First-principles data

r²SCAN+rVV10 gives polar orthorhombic (Pca21) ZrO2 with Ce on 6.25% of the cation sites (stress-free, one quasi-random Zr30Ce2O64 cell, uniform polarization reversal with the polar and spacer layers swapping roles) an average volume per cation in the transition-state structure of 34.41 Å3 and a computed energy gap (at the transition state) of 2.59 eV.
r²SCAN+rVV10 predicts that zinc blende Al₀.₈₃Sc₀.₁₇N doped with 16.7% Gd on the cation sites (stress-free, one quasi-random Al32Sc8Gd8N48 cell) has a volume per cation site of 24.38 Å3.
r²SCAN+rVV10 predicts that Pca2₁ HfO₂:N (6.25% anion-site substitution, 3.12% of O sites vacant for charge compensation) (stress-free, Hf32O58N4 cell, uniform polarization reversal through the tetragonal structure) (remark: the tetragonal structure is distorted) has an average volume per cation in the transition-state structure of 33.10 Å3 and a computed energy gap (at the transition state) of 4.00 eV.
r²SCAN+rVV10 predicts that wurtzite AlN with 16.7% Sc on the cation sublattice ((0001) film at -1% biaxial strain, one quasi-random Al40Sc8N48 cell) has a volume per cation site of 21.63 Å3, a c/a ratio of 1.601, a mean wurtzite u value of 0.3832 and a σin-plane, mean (+ tensile, − compressive) of -4.1 GPa.
r²SCAN+rVV10 gives h-AlN (layers fixed flat) with 8.33% Y on the cation sublattice in fully substituted c-axis columns (stress-free, Al44Y4N48 cell) a volume per cation site of 20.71 Å3 and a c/a ratio of 1.296.
r²SCAN+rVV10 predicts that wurtzite Al₀.₇₅Sc₀.₂₅N with 16.7% Y on the cation sublattice ((0001) film at +3% biaxial strain, one quasi-random Al28Sc12Y8N48 cell) has a volume per cation site of 25.01 Å3, a c/a ratio of 1.404, a mean wurtzite u value of 0.4206 and a σin-plane, mean (+ tensile, − compressive) of 6.4 GPa.
r²SCAN+rVV10 predicts that polar orthorhombic (Pca21) ZrO₂ with Sc on 6.25% of the cation sites and compensating vacancies on 1.56% of the O sites (clamped to the polar phase's (111) plane at -3% biaxial strain, in its own lowest orientation, one quasi-random Zr30Sc2O63 cell) has a volume per cation site of 32.77 Å3 and a σin-plane, mean (+ tensile, − compressive) of -12.4 GPa.
r²SCAN+rVV10 gives rock salt GaN with Ca on 4.17% of the cation sites and Ti on 4.17% of the cation sites (stress-free, one quasi-random Ga44Ca2Ti2N48 cell) a volume per cation site of 19.09 Å3.
r²SCAN+rVV10 predicts that the non-polar Pbcn phase of Hf₀.₅Zr₀.₅O₂ with 25% of the cations replaced by Ti (stress-free, one quasi-random Hf12Zr12Ti8O64 cell) has a volume per cation site of 35.05 Å3.
r²SCAN+rVV10 predicts that polar orthorhombic (Pca21) ZrO₂ with Co on 9.38% of the cation sites and compensating vacancies on 4.69% of the O sites (stress-free, one quasi-random Zr29Co3O61 cell) has a volume per cation site of 33.76 Å3, an average polar distortion amplitude per anion, measured from the fluorite positions of 0.246 Å and a net spin moment per supercell from a spin-parallel start of 9 μ_B.
r²SCAN+rVV10 gives tetragonal (P42/nmc) ZrO2 with Er on 6.25% of the cation sites and compensating vacancies on 1.56% of the O sites (clamped to the polar phase's (001) plane at +2% biaxial strain, in its own lowest orientation, one quasi-random Zr30Er2O63 cell) (remark: the tetragonal cell is distorted, and is tetragonal only on average) a volume per cation site of 35.43 Å3 and a σin-plane, mean (+ tensile, − compressive) of 4.5 GPa.
r²SCAN+rVV10 predicts that antipolar orthorhombic (Pbca) ZrO2 with Sc on 12.5% of the cation sites and compensating vacancies on 3.12% of the O sites (stress-free, one quasi-random Zr28Sc4O62 cell) has a volume per cation site of 33.62 Å3.